Crystal	Symmetry	System	Method	Remark	ΔE_sub [eV]
PtSnSe4	C2/m	Bi_Se (next to 2 Pt and 1 Sn), 1 in every 24 substituted	PET-OMAD-S+D3(BJ) (machine-learned potential)	-	0.66
Zr6N5	C2/m	F_N (site 1 of 3), 1 in every 15 substituted	SevenNet-0 (machine-learned potential)	-	0.09
Ga2In3As2Sb3	R3m	Te_As (next to 4 In), 1 in every 8 substituted	DFT-HSE06	doubtful	0.45
Bi3Pt2Te	P-3	Pb_Pt (next to 6 Bi), 1 in every 12 substituted	r2SCAN+SOC	doubtful	1.26
PdSe2	Pa-3	Y_Pd, 1 in every 8 substituted	DFT (LDA)	doubtful: it includes the strain energy of another functional's geometry	-2.15
TlSbSe2	P1	As_Se (site 1 of 8), 1 in every 16 substituted	DFT-r2SCAN	-	1.48
CdS	R3m	Bi_S (site 3 of 3), 1 in every 12 substituted	DFT-r2SCAN	-	3.14
TiZr4Hf2Sc	P4/mmm	Mg_Ti, 1 in every 4 substituted	DFT-HSE06	doubtful: it includes the strain energy of another functional's geometry	-0.28
Ag3Au2	I4/mmm	Li_Ag (next to 8 Ag and 4 Au), 1 in every 15 substituted	SCAN+rVV10	doubtful: it includes the strain energy of another functional's geometry	-0.82
SnZn5Ti2	Pbam	Cd_Zn (site 3 of 3), 1 in every 20 substituted	GAM	doubtful: it includes the strain energy of another functional's geometry	0.55
Nb3B2	P4/mbm	Zn_Nb (12-fold site), 1 in every 18 substituted	DFT-PBEsol	-	0.98
Pb3CoZr5	P63/mcm	Cu_Co, 1 in every 4 substituted	r2SCAN+rVV10	-	-0.08
Co6HfGe4Si2	P312	Pb_Ge (site 1 of 3), 1 in every 12 substituted	DFT-r2SCAN	-	2.93
Zr3Y4O12	P-1	Zr-site vanadium (site 2 of 2), 1 in every 6 substituted	DFT-HSE06	-	3.59
ZrSe3	P21/m	Ru_Zr, 1 in every 8 substituted	SOGGA11	doubtful: it includes the strain energy of another functional's geometry	4.99
Zn4SSeTe2	R3m	Br_Se (site 2 of 2), 1 in every 6 substituted	DFT-r2SCAN	-	1.55
Zn3HgSeTe3	Amm2	Ga_Zn (next to 1 Se and 3 Te), 1 in every 12 substituted	DFT-PBEsol	-	0.76
Sc2Se2Te	Immm	Bi substituting for Te, 1 in 9	PET-OMat-S (machine-learned potential)	-	1.90
α-RbN3	I4/mcm	Cs_Rb, 1 in every 8 substituted	DFT-HSE06	-	0.00
SnAu3La3Mg2	Amm2	Zn_Mg, 1 in every 8 substituted	DFT-HSE06	doubtful: it includes the strain energy of another functional's geometry	0.19
MnMgC2O6	R-3	Cu_Mn, 1 in every 4 substituted	DFT-PBEsol	-	2.09
NiAs-type AlAs	P63/mmc	Cd substituting for Al, 1 in 24	DFT-HSE06	-	1.37
MgLa4Zn	P4/mmm	Al substituting for Mg, 1 in 4	MS0	doubtful: it includes the strain energy of another functional's geometry	-0.48
NaTaN2	I-42d	Si substituting for N, 1 in 16	MACE-MPA-0 (machine-learned potential)	-	4.56
D022 Al3V	I4/mmm	Zr_Al (site 1 of 2), 1 in every 27 substituted	DFT-r2SCAN	-	0.72
Ir3Si	I4/mcm	Pb_Si, 1 in every 8 substituted	MACE-MPA-0 (machine-learned potential)	-	3.72
HgCu2I4	P-42m	In_Hg, 1 in every 4 substituted	r2SCAN+D4	-	-0.01
Al2In4NP5	Pm	Ge_Al (site 2 of 2), 1 in every 4 substituted	DFT-PBEsol	-	1.39
ZnAl2O4 spinel	Fd-3m	Pd substituting for Al, 1 in 8	DFT-PBEsol	-	7.45
CoFe4Ge2	R-3m	Au_Fe (next to 3 Co, 7 Fe and 4 Ge), 1 in every 16 substituted	DFT-r2SCAN	-	0.86
BiGa3Pt4Sr2	C222	Zn_Ga (4-fold site), 1 in every 9 substituted	DFT-PBEsol	-	0.24
chalcopyrite CuAlS2	I-42d	Sn substituting for Cu, 1 in 10	optPBE-vdW	doubtful: it includes the strain energy of another functional's geometry	2.96